First-principles data

According to DFT-r2SCAN, the (210) face of cubic spinel CdV2O4 has a specific surface energy of 1.32 J m⁻².

According to DFT-r2SCAN, the (11-24) face of KCuTe [P63/mmc] has a molecular CH4 adsorption energy (DFT, r2SCAN) of -0.17 eV.

At the RPBE level, the (102) face of CaZnBi2 [P4/nmm] shows an adsorption energy of atomic hydrogen at the GGA-RPBE level of 0.27 eV.

At the DFT-r2SCAN level, SrMg2Cd9 [I41/amd] shows a mass density of 6.90 g/cm3, a ΔE vs. competing phases of -3 meV/atom, an E_coh of 1.42 eV per atom and an electronic DOS g(EF) of 0.26 per eV per atom.

According to DFT-r2SCAN, interstitial Si in AlRuO4 [P21/c] (remark: may include the filling of a band, with the framework broken) has a binding energy (BE) of one additional Si atom of 6.06 eV.

At the DFT-r2SCAN level, the (100) face of Sr3Ta4O12 [Im-3m] shows a specific surface energy of 1.25 J m⁻².

According to r2SCAN+rVV10, the (102) face of ordered BeSn0.5Ge0.5P2 [I-4] has a specific surface energy of 1.23 J m⁻².

According to r2SCAN+U, Li4Mo3O8 [C2] has a mass density of 4.55 g/cm3 and a ΔE vs. competing phases of 68 meV/atom.

At the r2SCAN+rVV10 level, Ta3Se4 [P63/m] shows a bulk elastic modulus of 89 GPa.

According to DFT-r2SCAN, a hydrogen interstitial defect in Pd5Si2 [C2/c] has a binding energy (BE) of one additional H atom of -0.24 eV, a ΔV_rel(H_i) of 2.2 Å³ and a change in total magnetic moment of the cell on adding one H atom of 0.00 Bohr magnetons.

At the DFT-r2SCAN level, Hf4Fe3Cu [P4/mmm] shows a formation energy per atom of -0.13 eV per atom.

At the DFT-r2SCAN level, the (221) surface of Hf8C3N2 [C2/m] (remark: on (221), nearest to Hf) shows a r2SCAN H2O* dissociation barrier of 0.17 eV and an ETS(H2O dissociation, r²SCAN) of -0.763 eV.

According to the study of adsorption in HSE06+D4 (starting from r2SCAN+rVV10's structures), the (10-10) face of Mg3Si2Se6 [P-31c] (slab: large) has an energy of adsorption of CO from the D4-corrected HSE06 hybrid functional of -0.51 eV.

At the DFT-r2SCAN level, ScRhZn [Pnma] shows an average surface energy of the equilibrium crystal shape of 1.41 J m⁻², a Wulff area ratio A_{hkl}/A_total for the dominant form of 28 %, a particle flatness (Wulff model) of 1.016, an elongation of the equilibrium crystal habit of 1.03, an ECS sphericity of 0.95 and a formation energy E_f of 5 nm NPs of -0.550 eV per atom.

At the the study of adsorption in HSE06 (starting from r2SCAN's structures) level, the (100) face of LiNi4Ge2 [P42/mnm] shows an adsorption energy E_ads of H at the HSE06 level of -0.77 eV, an E_ads of CH3 (HSE06) of 0.34 eV and a ΔE_ads(H) − ΔE_ads(CH3) (HSE06) of -1.12 eV.

According to r2SCAN+rVV10, the (110) face of gamma-Sr2GeSe4 has a specific surface energy of 0.48 J m⁻².

At the DFT-HSE06 level, Cd2Ge2As3P [C2] shows a total magnetic moment per atom of 0.00 Bohr magnetons per atom.

At the DFT-r2SCAN level, VW [Cmmm] shows a bulk elastic modulus of 256 GPa.

According to DFT-r2SCAN, Hf3C2F2 [R-3m] (spin-restricted) has a volume per atom of 13.0 Å³/atom.

According to DFT-r2SCAN, the (112) face of HfMnAs [Pnma] has a work function Φ of 3.98 eV.

According to RPBE, the (110) face of Fe9Co7 [Pm-3m] has an adsorption energy of atomic hydrogen at the GGA-RPBE level of -0.492 eV, a ΔE_CO* (RPBE) of -1.29 eV and a RPBE ΔΔE_ads (H − CO) of 0.80 eV.

According to DFT-r2SCAN, LiIrIn2 [Fm-3m] has a bulk elastic modulus of 118 GPa.

According to r2SCAN+rVV10, against HSE06's band edges, an antimony-on-sulfur substitution in cinnabar (HgS) has a donor depth below Ec of 1.67 eV, an acceptor transition level relative to the valence band maximum of 1.12 eV and an ionisation energy of the defect's deepest level with respect to the closer band edge of 1.09 eV.

At the DFT-r2SCAN level, Li3FeN2 [Ibam] shows a bulk elastic modulus of 94 GPa.